Computed values

| crystal | theory | remark | activation barrier from the separately adsorbed reactants [eV] |
|---|---|---|---|
| conversion of Mo(OH)N* and H* to MoN* and H2O* on the mixed Mo–N termination of β-Mo2N(001) | r2SCAN+rVV10//rev-vdW-DF2 | the same calculation in rev-vdW-DF2 missed its lab check; the program warned about an electronic state; the saddle is only one stage's, and another may be higher; DFT didn't follow the whole path | 2.51 |
| step in which adsorbed H2O and adsorbed Cl react to give adsorbed HCl and adsorbed OH on Al/Co-terminated CoAl(110) | r2SCAN+rVV10//rev-vdW-DF2 | the same calculation in rev-vdW-DF2 missed its lab check; the slab's lower magnetic state isn't used | 0.98 |